When monoclinic rubidium copper silver selenide RbCuAg2Se2 (C2/m) is calculated with r²SCAN+D3(BJ)-ATM, the volume is 28.8 Å³ per atom.